MoPt₆Ni₅ (#65), Ga_Pt (next to 2 Mo, 6 Ni and 4 Pt), 1 in every 18 substituted by SevenNet-0 (machine-learned potential) => ΔE_sub -1.22 eV
MnPdTe₄, (010) thin film, ~8 Å thick ({11-20} of the parent hexagonal lattice) by r²SCAN => net magnetic moment μ 0.57 μB per atom
Ta₄MoVC₆ (#12), (110) slab, d_slab = 8.8 Å by PBEsol => N(E) within ~0.2 eV of EF 0.519 states/eV per atom
Li2PbGeSe4 (I-42m) by DD-RSH-CAM => calculated maximum bandgap in the neighbourhood of the Fermi energy 2.381 eV, calculated ε(lowest unoccupied) − ε(highest occupied) 2.381 eV
K₇TaAs₄ (#31), neutral V_K (9-fold site), 24 atoms per supercell, pure elements as reference by BEEF-vdW (remark: doubtful: it includes the strain energy of another functional's geometry) => E_f 0.72 eV
Fe₄CoPt₂Ni (#99), (110) slab, d_slab = 3.8 Å by PBEsol => N(E) within ~0.2 eV of EF 0.961 states/eV per atom, DOS spin polarization near EF -52.45 %, largest atomic spin magnetic moment 3.086 μB
AgIn (#11), (100) slab, d_slab = 6.5 Å by LDA (remark: doubtful) => N(E) within ~0.2 eV of EF 0.518 states/eV per atom
ScCoCuSn (#216), Au_Cu, 1 in every 8 substituted by r2SCAN+rVV10 => ΔE_sub 0.00 eV
CoSnF₆ (#148), Cu_Co, 1 in every 4 substituted by PBEsol+U => total spin magnetic moment of the cell 10 μB, largest atomic spin magnetic moment 2.814 μB
V₁₀Mn (#12), (001) slab, d_slab = 4.9 Å by r²SCAN (remark: doubtful) => WF 3.84 eV
Y₂Cu₂GeSn (#156), neutral V_Cu (7-fold site), 24-site supercell by PBEsol => N(E) within ~0.4 eV of EF 0.304 states/eV per atom
GaAl₄P₂As₃ (#44), (100) slab, d_slab = 7.9 Å by HSE06 => calculated bandgap 1.86 eV